r²SCAN run on CaGa₂Ni₂Sc [P3̄m1] finished: enthalpy of formation = -0.5 eV per atom
RPA@r2SCAN run on NaHTe [P21/m] (remark: doubtful: it includes the strain energy of another functional's geometry) finished: enthalpy of formation = -0.5 eV per atom
PET-MAD-S 1.6 (machine-learned potential) run on AgInSn [I4mm] finished: enthalpy of formation = 0.1 eV per atom
DFT-LDA run on As2SO [P-1] (remark: doubtful: it includes the strain energy of another functional's geometry) finished: enthalpy of formation = -0.4 eV per atom
r2SCAN+rVV10 run on Sr2SiGeO6 [P21] finished: enthalpy of formation = -2.9 eV per atom
N12 run on CInScTi₂ [P4/mmm] finished: enthalpy of formation = -0.6 eV per atom
MACE-MPA-0 (machine-learned potential) run on ordered BaGaTa₀.₅Nb₀.₅O₅ [P1̄] finished: enthalpy of formation = -2.7 eV per atom
LAK run on Cd₂MgSSe₂ [P3m1] (remark: doubtful: it includes the strain energy of another functional's geometry) finished: enthalpy of formation = -0.9 eV per atom
HSE run on Ta2ZnC [R-3m] finished: enthalpy of formation = -0.5 eV per atom
optB86b-vdW run on MnRu₂Ta [P4/mmm] (remark: doubtful: it includes the strain energy of another functional's geometry) finished: enthalpy of formation = -0.2 eV per atom
GGA-PBEsol run on ordered Y₂Si₁.₅Ge₀.₅O₇ [Pm] finished: enthalpy of formation = -3.1 eV per atom
r²SCAN run on AgGaMgTe₃ [Cm] finished: enthalpy of formation = -0.6 eV per atom